DFT-PBEsol run on 4H-gold(0001) in P6_3/mmc, No. 194, 16.7 Å thick film finished: density of states N(E) averaged over approximately EF ± 0.2 eV = 0.313 states/eV per atom
DFT-PBEsol run on MgCdZn3Se5 in R3m, No. 160 finished: ΔEf = -0.73 eV/atom
PET-OMat-S (machine-learned potential) run on Y5Ru2(001) in C2/c, No. 15, 3.6 Å thick film finished: surface formation energy = 1.11 J/m^2
DFT-PBE run on MgZn4O5 in R3m (remark: doubtful) finished: total (electronic + ionic) dielectric constant = 9.6
PET-MAD-S 1.6 (machine-learned potential) run on Ti2Pt2GeSi in R3m, No. 160 finished: lowest optical-branch frequency at the BZ center (negative for an imaginary mode) = 82.90 cm⁻¹
r2SCAN+D3(BJ) run on Na7LiSe4 in P-43m, No. 215 finished: average ε∞ = 3.577, isotropically averaged refractive index n(λ → ∞) = 1.891, birefringence Δn (ne − no) = 0.000
DFT (LDA) run on Zn2CdHg3Te6(010) in Cm, No. 8, 20.1 Å thick film finished: ionisation energy = 5.08 eV
PET-OMat-S (machine-learned potential) run on manganese silicon nitride in Pna2_1, No. 33, Ga atom occupying a Si lattice site (Ga_Si), sublattice concentration 1/8 finished: substitution energy E_sub = 1.89 eV
r2SCAN+D3(BJ) run on Janus SnSSe in P3m1, No. 156 finished: calculated Eg (direct) = 1.796 eV
DFT (r2SCAN) run on LaSc3N4 in Cmmm, No. 65, neutral La vacancy (V_La), 32-atom cell, μi = μi(pure element) (remark: doubtful: it includes the strain energy of another functional's geometry) finished: formation energy E_f = 7.09 eV
DFT (r2SCAN) run on CdZn3S3Te in P3m1, No. 156 finished: a-axis lattice constant = 4.022 angstrom, c-axis lattice parameter = 13.24 angstrom
r2SCAN+rVV10 run on Ga2S2Te in I41md, neutral Ga interstitial, 30-atom cell, from the pure elements (remark: doubtful: it includes the strain energy of another functional's geometry) finished: formation energy E_f = 2.07 eV
DFT (r2SCAN) run on WTiC2 in R-3m finished: density of states N(E) averaged over approximately EF ± 0.2 eV = 0.302 states/eV per atom, ⟨vF⟩ = 6.019 10⁵ m/s
SevenNet-l3i5 (machine-learned potential) run on B1 lithium chloride, Ag atom occupying a Li lattice site (Ag_Li), sublattice concentration 1/27 finished: substitution energy E_sub = 3.02 eV
PET-OMAD-S (machine-learned potential) run on Al3InPAs3 in Pmm2, No. 25 finished: Voigt–Reuss–Hill shear modulus = 33.66 GPa, VRH Young's modulus = 86.48 GPa, mixing energy relative to In4PAs3 and Al4PAs3 in the Pmm2 structure = 9.489 meV per atom, polycrystalline Poisson's ratio ν (Hill average) = 0.284, empirically estimated Vickers hardness = 5.083 GPa, polycrystalline longitudinal sound velocity = 5.288 km s⁻¹
PW91 run on Li2AgP(0001) in P6_3/mmc, No. 194, 7.7 Å thick film finished: surface formation energy = 0.44 J/m^2
PBEsol+D3(BJ) run on Ga2AlInO6 in Cm, No. 8 (remark: doubtful: it includes the strain energy of another functional's geometry) finished: mixing energy relative to GaAlO3 and GaInO3 in the Cm structure = -11.34 meV per atom
DFT-PBEsol run on ZrOSe(100) in P4/nmm, No. 129, 9.1 Å thick film finished: ionisation energy = 5.18 eV
DFT-PBE run on yttrium(III) oxide(0001) in R-3c, No. 167, 7.6 Å thick film finished: mean nearest-neighbour distance = 2.164 angstrom, film thickness t from the outermost nuclear positions = 5.925 angstrom, shortest nearest-neighbor distance = 2.073 angstrom
DFT (r2SCAN) run on Mg2ZnO3 in P-3m1, No. 164 finished: ΔEf = -2.49 eV/atom
DFT-PBEsol run on Ca2In in Pnma, (010) surface, 10.6 Å film finished: surface formation energy = 0.72 J/m^2
PBE+D3(BJ) run on MoSSe in P-6m2, No. 187, neutral Se-on-Mo antisite defect (Se_Mo) (next to 6 Se), 24-atom cell, μi = μi(pure element) finished: formation energy E_f = 5.37 eV
DFT-PBE run on In2Ga6As6BiP in Imm2, No. 44 (remark: doubtful: it includes the strain energy of another functional's geometry) finished: ΔEf = -0.24 eV/atom
DFT (r2SCAN) run on NbMo2(100) in Fmmm, No. 69, 4.8 Å thick film (remark: doubtful: it includes the strain energy of another functional's geometry) finished: surface formation energy = 3.26 J/m^2